First-principles data

Within rVV10, a two-dimensional crystal of WMoS2Se2 [C2/m] (1 layer) (remark: doubtful) is found to have an electron affinity of 3.8 eV.
The (11-20) surface of Cd3HgZnS5 [R3m] (8.1 Å film) was studied in SOGGA, where its electron affinity equals 4.3 eV.
Within r²SCAN+rVV10, the Lu2Si2O7(010) surface [P21/c] (10.6 Å film) is found to have an electron affinity of 2.5 eV.
the CsTiSeS2(100) surface [P-1] (21.5 Å film) was studied in AM05, where its electron affinity equals 3.9 eV.
Within PBEsol, the (10-11) surface of hexagonal diamond Si [P63/mmc] (13.2 Å film, hydrogen-capped) is found to have an electron affinity of 3.9 eV.
Within HISS+SOC, Se substituting for Te in a sheet of GeTe (25% Se) (remark: doubtful: differences from other cells or methods may come from unequal k-meshes, smearings or other settings) is found to have an electron affinity of 3.5 eV.
The (101) surface of rutile SnO2 [P42/mnm] (8.0 Å film) was studied in HSE06, where its electron affinity equals 6.0 eV. Experimentally, SnO2 (P42/mnm) has an electron affinity of 4.8 eV.
The (100) surface of Hg2ZnS3 [Cmc21] (6.0 Å film) was studied in rMS-RPBEl, where its electron affinity equals 3.9 eV.
Within PBEsol, a (001) film of CaPtH4 (about 10 Å thick (on the ordered crystal's own axes)) is found to have an electron affinity of 4.6 eV.
the GaAl2P2Sb(010) surface [Cm] (8.0 Å film) was studied in r²SCAN+SOC, where its electron affinity equals 4.1 eV.
Within r2SCAN, the Mg2Cd2ZnS5(010) surface [Cm] (8.0 Å film) is found to have an electron affinity of 3.6 eV.
Within r2SCAN, the CdGePAs(010) surface [Cc] (16.5 Å film) is found to have an electron affinity of 4.4 eV.
The (11-20) surface of InAl3PAs3 [R3m] (6.1 Å film) was studied in r2SCAN, where its electron affinity equals 4.8 eV.
Within PBEsol, a two-dimensional crystal of Cu2SnCl6 is found to have an electron affinity of 5.2 eV.
Within HISS, the Mg2ZnS2Se(100) surface [Cmc21] (17.9 Å film) is found to have an electron affinity of 2.7 eV.
The (010) surface of Hg3STe2 [Imm2] (6.7 Å film) was studied in r²SCAN+rVV10, where its electron affinity equals 4.2 eV.
Within r²SCAN+D3(BJ)-ATM, the Sr3Cd2P4(010) surface [C2/m] (4.3 Å film) is found to have an electron affinity of 2.5 eV.
A two-dimensional crystal of ThNAt [P4/nmm] (3 layers) was studied in MS0, where its electron affinity equals 2.9 eV.
Within r²SCAN+rVV10, the Sr3PbTe4(110) surface [P4/mmm] (6.6 Å film) is found to have an electron affinity of 2.7 eV.
Within LDA, a two-dimensional crystal of Na2ZrCl6 [R-3] (1 layer) is found to have an electron affinity of 4.6 eV.
A two-dimensional crystal of Mo3S2Se4 was studied in HSE06 (remark: doubtful), where its electron affinity equals 3.6 eV.
A two-dimensional crystal of ZrSn4S10 [C2/m] (1 layer) was studied in HISS, where its electron affinity equals 5.5 eV.
the AgCd2AlO4(100) surface [I-42m] (5.1 Å film) was studied in PBEsol, where its electron affinity equals 5.6 eV.
the RbKSb2S4(100) surface [C2] (11.4 Å film) was studied in TASK, where its electron affinity equals 2.4 eV.
Within PBEsol, the SrAuBi(110) surface [F-43m] (5.0 Å film) is found to have an electron affinity of 2.7 eV.
Within rVV10, a two-dimensional crystal of ScSe2 [P-1] (3 layers) is found to have an electron affinity of 5.0 eV.
the Mg2Cd2Se3Te(11-20) surface [R3m] (8.7 Å film) was studied in PBEsol, where its electron affinity equals 3.9 eV.
Within PBEsol, the (100) surface of BaYNO [Pca21] (10.7 Å film) is found to have an electron affinity of 1.5 eV.
Within r²SCAN+D3(BJ)-ATM, the SrTcO3(100) surface [C2/m] (6.1 Å film) is found to have an electron affinity of 2.5 eV.
The (010) surface of CsRbTlBi [Imm2] (15.7 Å film) was studied in HSE06, where its electron affinity equals 2.0 eV.
the NaRhS2(10-10) surface [P-3m1] (9.3 Å film) was studied in BEEF-vdW, where its electron affinity equals 5.0 eV.
the ScBi3S6(001) surface [P21/m] (11.0 Å film) was studied in HSE06, where its electron affinity equals 3.5 eV.